First-principles data

Formula & System & Method & Remark & Result \\
\hline
restructured form of adsorbate-free C54-TiSi$_2$(001) after adsorbing 7.7 Cl per nm² & 1.57 nm² slab cell & r²SCAN+rVV10 & a rebuilt layer, which a real surface needn't reach & number of severed backbonds in the slab cell 17 \\
Si₂Ge≡Ge• centre near the SiO$_2$/relaxed Si$_{0.5}$Ge$_{0.5}$(001) interface & 1.4 Å into the Si0.5Ge0.5 from interface 1, total charge 0, reaction: Ge-F + H2O → Ge-OH + HF & HSE06 & one path at one site in one model; not checked against measurements & ΔE$_{IS}$ relative to a lone neutral passivated DB and H$_2$O gas 0.00 eV; energy of the transition state with respect to a lone neutral passivated site and a free H$_2$O molecule 1.03 eV; energy of the final configuration relative to an isolated uncharged passivated centre and one H$_2$O molecule in vacuum 0.18 eV \\
adsorbate-free RuO$_2$(110) & ordered monolayer of the carboxylic acid C7H6O2 (R-COOH → RCOO* + H*, R = phenyl, H* on a surface anion), packing density 5.1 molecules/nm², 2 per supercell & rev-vdW-DF2 & this kind of calculation missed its lab check; r2SCAN+rVV10's magnetism here may be an artefact; not every molecule is bonded to the surface; protons moved, so the layer isn't quite the equation's product; without spin, though the layer may be magnetic & monolayer height, measured from the uncoated surface's highest atom to the molecules' highest atom with H omitted 6.5 Å \\
rutile GeO$_2$:Sb (P42/mnm) with Sb_Ge on 2.08% of Ge sites, 7.5×10²⁰ cm⁻³ & periodic dopants in charge state q = 0, undoped lattice parameters from r2SCAN & r2SCAN & not checked against measurements & average relative lattice constant change expected on relaxing the supercell 0.348 %; eigenstrain along the c axis 0.436 %; strain normal to the c axis if the cell were allowed to relax 0.303 %; dopant lattice expansion coefficient β = (Δa/a)/N 4.66 Å3; computed bandgap variation arising from impurity-induced lattice strain alone -0.149 eV \\
near-interface Si dangling bond with two Si and one Ge back-bonds at SiO$_2$ on Si-strained Si$_{0.75}$Ge$_{0.25}$(110) & 0.8 Å into the Si0.75Ge0.25 from interface 2, total charge +1, reaction: Si-H + H in a bond of the channel → bare Si + H2 & r²SCAN + transition-state theory with a kT/h prefactor & one path at one site in one model; the reactants have a lower arrangement; the same calculation in HSE06 missed its lab check & log10 of the forward rate constant (s⁻¹) from the ZPE-corrected barrier at 125 °C 5.9; log10 of the forward rate constant (s⁻¹) from the ZPE-corrected barrier at 400 °C 9.0 \\
β-Si3N4(0001) with 6.0 NH2 and 6.0 NH per nm² & reaction N-H* + ZrCp(NMe2)3 → N-Zr(NMe2)3* + CpH (first ligand exchange), 1.50 nm² cell & transition-state theory on HSE06-D3(BJ)//r²SCAN+rVV10 with a ωB97M-V cluster correction & r2SCAN+rVV10 missed its lab check on barriers; a higher saddle may lie on the way & lg(k/s⁻¹) for passage over the barrier from the adsorbed state at 100 °C -15.8; lg(k/s⁻¹) for passage over the barrier from the adsorbed state at 200 °C -9.7; lg(k/s⁻¹) for passage over the barrier from the adsorbed state at 300 °C -5.8; lg(k/s⁻¹) for passage over the barrier from the adsorbed state at 400 °C -3.0 \\
bare CoSi2(111), ending in a Si-Co-Si trilayer & ordered monolayer of the amine C10H6F17N (R-NH2 → RNH2*, R = 1H,1H,2H,2H-perfluorodecyl) & BEEF-vdW on rev-vdW-DF2 geometries & not checked against measurements; a small difference, which magnifies errors & differential reaction energy per molecule from 2.34 to 2.73 molecules/nm² (negative = favorable) -1.2 eV; differential reaction energy per molecule from 2.73 to 3.28 molecules/nm² (negative = favorable) -0.4 eV \\
amorphous GeSe & reaction Ge-Se + NH3 → Ge-NH2 + H-Se of one molecule with one Ge-Se bond, at one 2.4 Å bond picked as typical, with the attacked Ge bonded to 2 Se and 2 Ge, and the leaving Se to 2 Ge at an angle of 94° to the bond, at the transition state & r²SCAN+rVV10 & a learned potential made the glass; other bonds change too; a higher saddle may lie on the way & QTAIM charge of the attacked Ge center 0.81 e; Bader charge of the leaving selenium -0.34 e; Bader charge on the N atom of the molecule -1.34 e; partial charge (Bader) on the transferred H 0.04 e \\
a-In-Ga-O (cation ratio In:Ga = 2:1) & In atom (bonded to 4 O and 1 H; to 5 O without the defect; 1.82 Å from the defect) at an O vacancy with one H 4.3 Å away (charge -1; as H on metal; the missing O was bonded to 2 In and 1 Ga; the metals nearest to the vacant site are In at 1.8 Å, In at 2.0 Å, In at 2.2 Å, In at 2.3 Å and In at 3.8 Å) & r2SCAN & such values missed their lab check, which had only other elements; a learned potential made the glass; it may ionize in a larger cell; metals trap two of the electrons, and in HSE06 such forms are almost never as stable as charge +1 & C_Q(¹¹⁵In) -139 MHz; EFG tensor asymmetry 0.76 \\
SiHCl$_2$* on TaSi$_2$(10$\bar{1}$2) (Si-terminated) with 9.2 Cl per nm² pre-adsorbed & slab cell with a surface area of 1.53 nm² & rev-vdW-DF2 & the surface itself rearranges; the layer rearranges into a higher form than its reference, and a lower one may exist; an adsorbed state may be short-lived; the layer has a lower arrangement that the search missed; may include a further rebuilding of the surface; the layer is metastable & shortest bond from adsorbate Si to surface Si 2.39 Å; largest Cl-Si bond length inside the adsorbate 2.07 Å; intra-adsorbate Si–H bond length 1.48 Å \\
clean (110) facet of In$_{0.5}$Ga$_{0.5}$As & etch step *InCl + HCl(g) → *InCl-Cl + H (on 1 As) (HCl splitting its H-Cl bond; once the site has reacted with 1 HCl), A$_{cell}$ = 1.46 nm² & HSE06-D3(BJ)//r²SCAN+rVV10 & not checked against measurements; a higher saddle may lie on the way; the alloy is an ordered stand-in; the saddle covers only a later part of the step & intrinsic activation barrier (referenced to the adsorbed reactants) 0.25 eV; transition-state energy relative to the separated reactants -0.42 eV \\
zinc-blende GaAs & Ga$_\text{As}$-B$_\text{Ga}$, charge -1, spin 1/2, about Cs symmetry, nucleus: Ga with 3 As at 2.46 to 2.52 Å and 1 Ga at 2.52 Å, 2.52 Å from the atom with the most spin, mean of 2 alike & DD-PBE0 on HSE06 geometries & - & spin density integrated over the atom's Voronoi cell 0.134 electrons \\
Ga$_2$O$_3$ in the amorphous phase & O atom (bonded to 3 Ga; to 2 Ga without the defect; 3.34 Å from the defect) at an O vacancy (charge +2; the missing O was bonded to 3 Ga; nearest metals Ga at 2.0 Å, Ga at 2.2 Å, Ga at 2.6 Å, Ga at 3.1 Å and Ga at 3.4 Å) & r2SCAN & not checked against measurements; a learned potential made the glass; without the cell's charged background, about 0.2 eV higher per unit of positive charge; with the core hole its sign may differ & initial-state oxygen 1s core-electron binding energy minus its mean value in the film without defects -0.10 eV; O 1s binding energy shift in the initial-state approximation, relative to the same atom without the defect 0.65 eV \\
OH-terminated amorphous HfO$_2$ (6.7 OH nm⁻²) & Cl atom (in Cl4Ta; bonded to Ta; one of 2 alike) of the adsorbed product of the step O-H* + TaCl5 → O-TaCl4* + HCl, adsorbed at an areal density of 0.84/nm² & HSE06 ΔSCF on r²SCAN+rVV10 geometries & its lab check passed, but had no case like this; one small patch, and a learned potential made the glass; the product may have lower forms & BE(Cl 2p3/2) relative to E$_{vac}$ of the surface prior to adsorption (single-line experimental calibration) 203.52 eV \\
reaction AlH(dmap)* → Al(dmap)* + H* on Al/Cu-terminated θ-CuAl2(101) & dmap: 1-dimethylamino-2-propoxide & rev-vdW-DF2 & this method puts whole depositions too far uphill & ΔE$_{rxn}$ (species adsorbed separately) -0.12 eV \\
monoclinic ZrO$_2$ & Sr$_\text{Zr}$-Nb$_\text{Zr}$, charge 0, spin 1/2, about C1 symmetry, nucleus: Zr with 7 O at 2.03 to 2.48 Å, 2.04 Å from the atom with the most spin & HSE06 & this charge is never the stable one; the isotropic part lacks core polarization & ⁹¹Zr anisotropic hyperfine coupling constant b (A∥ = a + 2b) 0.79 MHz \\